O3 adsorbate on clean α-quartz SiO2(0001), siloxane-terminated, undissociated, 0.70 molecules/nm²
functional: ωB97M-V//r2SCAN+rVV10
remark: not checked against measurements
adsorption energy E_ads (negative = exothermic): -0.22 eV